First-principles data

Q: What does DFT (r2SCAN) give for the O self-interstitial (O_i) in cubic Y2O3 [Ia-3] (N↑ − N↓ equivalent to 1 μB at q = -1 and 0 μB at q = -2) (remark: one charge is never the lowest (negative U))?
A: The configuration-coordinate difference ΔQ between the q = -1 and q = -2 equilibrium geometries is 2.91 amu^½ Å and the peak atomic displacement for the -1/-2 charge-state pair is 0.16 angstrom.

Task: estimate the BEEF-vdW on rev-vdW-DF2 geometries result for an ordered monolayer of the alcohol C12H26O (R-OH → RO* + ½ H2, R = dodecyl) on clean Al(111) single-crystal surface (areal density 3.63 nm⁻², 1-molecule supercell) (remark: not checked against measurements; a thicker slab binds a little more weakly).
Answer: monolayer formation energy per molecule from the uncoated substrate and the vapor (negative values favorable) -1.74 eV

Task: estimate the DD-PBE0 on HSE06 geometries result for the Mg-Ta pair (Mg_Hf–Ta_Hf) in ZrHfO4 [Pc] (polar orthorhombic phase, Hf and Zr in alternate (001) planes, charge 0, spin 1/2, about C1 symmetry, nucleus: O with 1 Hf at 2.06 Å and 2 Zr at 2.06 to 2.17 Å, 2.82 Å from the atom with the most spin).
Answer: ¹⁷O isotropic hyperfine coupling constant -4.76 MHz, ¹⁷O anisotropic HFCC A_aniso (A∥ = A_iso + 2A_aniso) -3.96 MHz, ¹⁷O quadrupolar coupling constant CQ -1.18 MHz and Voronoi spin population of the atom 0.021 electrons

Q: What does DFT (r2SCAN) give for an added Ir atom in a-HfAl2O5 (charge +3 e, most stable site in each amorphous cell, cell-averaged) (remark: this method missed its lab check; a learned potential made the glass)?
A: The nearest-neighbor distance of Ir is 1.98 angstrom.

Q: What does DFT (r2SCAN) give for an O atom (of a hydroxyl; neighbours Ga at 2.00 Å (which has 5 O), In at 2.14 Å (6 O); H at 1.022 Å; 1.02 Å from the defect) at interstitial H (charge -1; as a hydroxyl; nearest metals In at 2.3 Å, Ga at 2.5 Å, Ga at 2.6 Å, Ga at 2.7 Å and Zn at 3.0 Å) in amorphous 2:3:1 indium-gallium-zinc oxide (remark: such values missed their lab check; a learned potential made the glass; metals trap two of the electrons, and in HSE06 such forms are almost never as stable as charge +1; includes a lasting rearrangement of the glass)?
A: The ¹⁷O quadrupolar coupling constant C_Q is 5.24 MHz and the asymmetry parameter of the nuclear quadrupole interaction is 0.22.

Q: What does HSE06 on r2SCAN geometries give for an O atom (bonded to 4 In; to 2 In and 1 Ga without the defect; 2.11 Å from the defect) at an O vacancy with one H 3.9 Å away (charge -1; as H on metal; the missing O was bonded to 2 In and 1 Ga; the metals nearest to the vacant site are In at 1.6 Å, In at 2.0 Å, In at 2.9 Å, In at 3.5 Å and Ga at 3.5 Å) in low-density amorphous InGaZnO4 (5.24 g/cm³) (remark: such values missed their lab check; a learned potential made the glass; metals trap two of the electrons, and in HSE06 such forms are almost never as stable as charge +1)?
A: The ¹⁷O quadrupolar coupling constant C_Q is 2.94 MHz.

Q: What does HSE06 on r2SCAN geometries give for an O atom (bonded to 1 In and 3 Ga; 2.81 Å from the defect) at interstitial H (charge -1; as H on metal; nearest metals Ga at 1.6 Å, Ga at 2.1 Å, In at 3.1 Å, Ga at 3.3 Å and Ga at 3.4 Å) in amorphous 1:4:1 indium-gallium-zinc oxide (remark: such values missed their lab check; a learned potential made the glass; usually not the lowest form at this charge; includes a lasting rearrangement of the glass)?
A: The ¹⁷O quadrupolar coupling constant C_Q is -2.61 MHz.

Q: What does PBEsol ΔSCF on HSE06 geometries give for an N atom (bonded to 3 Si at 1.74 to 1.80 Å; 3.4 Å from the defect's centre; 2.5 Å into the amorphous Si3N4 from the interface) at an N vacancy (charge -1; 3.2 Å into the amorphous Si3N4 from the interface) in a stack of Si3N4 on Si(001) (remark: atoms' shifts narrowly missed their lab check; one small model of the interface)?
A: The EB(N 1s, with defect) − EB(N 1s, same atom without defect) is -0.69 eV, the initial-state contribution to the N 1s core-level shift relative to the same atom without the defect is -0.58 eV and the N 1s chemical shift due to final-state effects, relative to the same atom in the defect-free system is -0.11 eV.

Q: What does PBEsol on r2SCAN geometries give for substitutional Ge on the Zr site in amorphous Ni50Zr50 (site-averaged) (remark: not checked against measurements; a learned potential made the glass; some hops differ from the host atom's; only 1 site gave a value; sites were chosen for an easy hop of the host's atom)?
A: The vacancy binding energy, Eb, with a neighbouring Zr vacancy (positive if attractive) is 0.06 eV.

Task: estimate the harmonic transition-state theory on rev-vdW-DF2 result for the elementary step acac* + H2O2* -> Hacac* + OOH* on the Pt(111) surface (Hacac: acetylacetone (enol), acac: acetylacetonate) (remark: this method missed its lab check on barriers; a lower minimum lies just before the saddle).
Answer: base-10 logarithm of the per-site forward rate constant in s⁻¹ at 200 °C and unit coverages 13.0, base-10 logarithm of the per-site forward rate constant in s⁻¹ at 300 °C and unit coverages 12.9 and base-10 logarithm of the per-site forward rate constant in s⁻¹ at 400 °C and unit coverages 12.7

Q: What does ωB97M-V/SMD//B3LYP-D4 with no outer waters give for the neutral complex [Fe(C6H6NO6)(H2O)2] in water (distorted octahedral, sextet, ligand bound by 1 amine N and 3 carboxyl O; ligand, in any protonation state: nitrilotriacetate)?
A: The smallest Fe–O_carboxyl WBI is 0.34, the highest WBI among the bonds from Fe to the ligand's carboxyl O atoms is 0.35, the Wiberg bond order between iron and the ligand's amine nitrogen is 0.24, the minimum Fe–water Wiberg bond order is 0.19 and the max Wiberg BO for Fe–aqua bonds is 0.21.

Task: estimate the r2SCAN ΔSCF on r2SCAN+rVV10 geometries result for an F atom (bonded to 3 W of the surface) of reacted CF2 (split into CF (on W) and F (on W)) on uncovered (110) face of tungsten (areal coverage of 0.88 per square nanometer) (remark: its lab check passed, but had no case like this; other products may be lower).
Answer: binding energy of the F 1s photoemission line (zero at the Fermi level, calibrated using one measured line) 684.87 eV